DFT results

bulk ZrO2 (space group P21/c), etch reaction ZrO2(s) + 4 Htfac(g) → Zr(tfac)4(g) + 2 H2O(g) (tfac = trifluoroacetylacetonate) by r²SCAN+rVV10 -> overall reaction energy per atom removed -0.42 eV
SnF₄(001) slab, reaction Sn* + 4 F* + SiBr4(g) → Sn vacancy + SnF3Br(g) + SiFBr3(g) at a top Sn atom (originally bonded to 6 F), surface unit cell of 1.65 nm² by r²SCAN+rVV10 (remark: this method missed its lab check on which materials etch) -> overall reaction energy per atom removed 3.40 eV
α-AlF3(01-12) at its sixfold site, reaction Al* + 3 F* + Ga(NMe2)3(g) → Al vacancy + AlF2(NMe2)(g) + GaF(NMe2)2(g) at a top Al atom (originally bonded to 6 F), 1.92 nm² cell by HSE06-D3(BJ)//r²SCAN+rVV10 (remark: r2SCAN+rVV10 missed its lab check on which materials etch) -> overall reaction energy per atom removed 5.45 eV
CdF₂ (bulk) (space group Fm-3m), etch reaction CdF2(s) + 2 HNMe2(g) → Cd(NMe2)2(g) + 2 HF(g) by rev-vdW-DF2//r²SCAN+rVV10 (remark: only r2SCAN+rVV10 has a lab check's verdict) -> overall reaction energy per atom removed 3.72 eV
YF₃(010) slab with one more YF₃ unit, reaction Y* + 3 F* + 2 Hhfac(g) → YF(hfac)2(g) + 2 HF(g) at the added Y atom (originally bonded to 6 F), surface unit cell of 1.66 nm² by ωB97M-V//r²SCAN+rVV10 (remark: r2SCAN+rVV10 missed its lab check on which materials etch) -> overall reaction energy per atom removed 1.94 eV